Simulation summary

- wurtzite GaN (space group P63mc), Co on Ga's site, charge 0, spin 2, about Cs symmetry, nucleus: N with 3 Ga at 1.94 to 1.95 Å and 1 Co at 1.96 Å, 1.96 Å from the atom with the most spin, mean of 3 alike: r2SCAN on HSE06 geometries (remark: in a test radical the isotropic part was over 25% off the all-electron value) isotropic ¹⁴N hyperfine coupling a 8.47 MHz, axial ¹⁴N hyperfine coupling b (A∥ = a + 2b) 1.58 MHz
- beta-Si₃N₄, Ti_Si–V_N pair, charge -2, spin 1/2, on the N site with 3 Si at a mean 1.74 Å, about Cs symmetry, nucleus: N with 2 Si at 1.67 Å and 1 Ti at 2.01 Å, 2.01 Å from the atom with the most spin, mean of 2 alike: PBEsol on HSE06 geometries isotropic ¹⁴N hyperfine coupling a -2.44 MHz, axial ¹⁴N hyperfine coupling b (A∥ = a + 2b) -0.36 MHz, quadrupole coupling eQVzz/h of ¹⁴N 1.18 MHz, net spin on the atom (in its Voronoi cell) 0.008 electrons
- wurtzite AlN (space group P6₃mc), point defect Ge_N, charge +1, spin 1, about Cs symmetry, nucleus: N with 4 Al at 1.87 to 1.91 Å, 3.14 Å from the atom with the most spin, mean of 2 alike: r2SCAN on HSE06 geometries (remark: in a test radical the isotropic part was over 25% off the all-electron value) isotropic ¹⁴N hyperfine coupling a 7.69 MHz, axial ¹⁴N hyperfine coupling b (A∥ = a + 2b) 2.18 MHz
- sinoite (Si₂N₂O), Al_Si–Hᵢ pair, charge -1, spin 1/2, about C1 symmetry, nucleus: N with 2 Si at 1.68 Å and 1 Al at 1.84 Å, 2.46 Å from the atom with the most spin: HSE (remark: this charge is never the stable one) isotropic ¹⁴N hyperfine coupling a 8.84 MHz, axial ¹⁴N hyperfine coupling b (A∥ = a + 2b) 2.68 MHz, net spin on the atom (in its Voronoi cell) 0.045 electrons, net s spin on the atom (in its PAW sphere) 0.004 electrons, net p spin on the atom (in its PAW sphere) 0.031 electrons